When a substitutional Zn atom adjacent to a substitutional C atom in Si (spin-1/2 center with charge -1, near-Cs symmetry) is calculated with r2SCAN on HSE06 geometries, the summed spin population Σρ(C) is 0.01 electrons, the summed spin population Σρ(Si) is 0.89 electrons and the summed spin population Σρ(Zn) is 0.11 electrons.
When the reaction TiCl4 → TiCl3* + Cl* on clean (0001) surface of cobalt (A = 0.84 nm² per cell) is calculated with rev-vdW-DF2//r2SCAN+rVV10 (remark: r2SCAN+rVV10 missed its lab check on barriers), the activation barrier from the adsorbed state is 0.24 eV and the apparent activation energy relative to the separated reactants is -2.12 eV.
When an O atom (in C2H4O; bonded to C, and to Si of the surface) of reacted MeCHO (turned into C2H5O2 (with OH from the slab, on Si)) on α-cristobalite SiO2(101) with 4.9 single silanols per nm² (coverage 0.61 per nm²) is calculated with PBEsol ΔSCF on r2SCAN+rVV10 geometries (remark: not checked against measurements; other products may be lower), the core-level O 1s binding-energy shift (relative to O bonded to C in gaseous MeCHO) is -0.66 eV.
When dissolved Pd in TiAl3 (space group I4/mmm) (rich limits set by the pure elements or spontaneous vacancies, ignoring other compounds) is calculated with PBEsol on r2SCAN geometries (remark: the same calculation in r2SCAN missed its lab check; this route is in doubt), the equilibrium Ea for Al-vacancy-assisted diffusion from the ground-state site, Ti-rich is 3.01 eV and the equilibrium activation energy Q for diffusion via Al vacancies in the Al-rich limit, measured from its lowest-energy site is 4.61 eV.
We ran LAK on r2SCAN geometries on InP (F-43m) at a substitutional Se doping level of 7.3×10²⁰ cm⁻³ (P-site dopant fraction x = 3.7%) (ordered doping with neutral centers, lattice parameters constrained to undoped r2SCAN+rVV10 values, excluding spin-orbit coupling) (remark: the same calculation in HSE06 missed its lab check) and found that its calculated electron-induced band gap change in the pristine host (jellium model, equal carrier density) is -0.006 eV.
We ran harmonic transition-state theory on r2SCAN+rVV10//rev-vdW-DF2 on CCHCH₂CCCH₂CH₂CO* → CCHCHCCCH₂CH₂CO* + H* on Ru(0001) (remark: the same calculation in rev-vdW-DF2 missed its lab check on barriers) and found that its log10 k_fwd (s⁻¹) at 200 °C is 9.5, its log10 k_fwd (s⁻¹) at 300 °C is 10.2, its log10 k_fwd (s⁻¹) at 400 °C is 10.7 and its 300 °C reverse rate constant per site at unit coverages, log10(k/s⁻¹) is 5.8.
When the hcp Ru(0001) / B20 PtAl(001) junction (listed from the bottom up, matched at 15:4 surface cells, strained by up to 1%, each crystal's close-packed rows turned from the last one's by 7°) is calculated with r2SCAN + Landauer transport (remark: this method missed its lab check on sharp joins of pure metals; an idealized interface), the area-specific resistance is 8.02 fΩ m², the ⟨R⟩ for electrons impinging from the bottom Ru lead is 94.5 %, the mean reflection probability, electrons incident from upper PtAl is 54.5 % and the Landauer conductance divided by cross-sectional area is 0.09289 ×10¹⁵ S/m².
When the reaction Ru(Me-amd)* → Ru(CH3NC(CH3)NCH2)* + H* on Ru/Si-terminated CsCl-type RuSi(110) (Me-amd: N,N'-dimethylacetamidinate) is calculated with harmonic transition-state theory on optB88-vdW//rev-vdW-DF2 (remark: the same calculation in rev-vdW-DF2 missed its lab check on barriers), the log10 k_fwd (s⁻¹) at 200 °C is 3.4, the log10 k_fwd (s⁻¹) at 300 °C is 5.0, the log10 k_fwd (s⁻¹) at 400 °C is 6.1 and the 300 °C reverse rate constant per site at unit coverages, log10(k/s⁻¹) is 6.8.
We ran rev-vdW-DF2 on the reaction W(CH3C(CH2)(CH3)N)((CH3)3CN)(N(CH3)2)2* → W((CH3)3CN)(N(CH3)2)2* + CH3C(CH2)(CH3)N* on Si-terminated tetragonal WSi2(112) and found that its stretched W-N bond length in the TS geometry (bond breaking) is 2.22 Å, its absolute value of the transition-state imaginary frequency, frozen slab is 50 cm⁻¹, its q_ads(TS), net Bader charge is -2.61 e and its change in forward activation energy on including zero-point energy is -0.01 eV.
We ran ωB97M-V//ωB97X-D3(BJ) on bond cleavage in gaseous SbO₂Br⁻ yielding SbOBr⁻ and a neutral O atom (remark: not checked against measurements) and found that its E_diss at 0 K is 3.54 eV.
We ran HSE06 hybrid DFT on O_i in a-In-Ga-O (In:Ga = 1:1) (at a site where it rests at charge 0 as a peroxide ion, with O bonded to In at 2.24 Å, In at 2.39 Å, In at 2.63 Å, and O bonded to In at 2.13 Å, In at 2.17 Å, Ga at 2.34 Å) (remark: a learned potential made the glass; not checked against measurements, and a related check on crystals missed; a single hole may be bound too weakly; one site in one model; a lower form of another sort isn't counted) and found that its trap depth Ec − Et (0/−) is 0.63 eV, its trap depth Ec − Et (−/2−) is 1.56 eV, its trap level Et − Ev (0/−) is 1.92 eV and its trap level Et − Ev (−/2−) is 0.99 eV.
When a single N adatom on Mo(110) is calculated with r2SCAN+rVV10, the nearest-neighbour distance to Mo at the saddle point for the most facile hop is 1.88 Å, the saddle-point height over the outermost atom of the clean surface, lowest-energy hopping path is 1.27 Å, the Bader charge at the saddle point of the lowest-barrier hop is -1.18 e and the adatom spin moment magnitude (Hirshfeld) at the lowest-barrier hopping saddle point is 0.00 μB.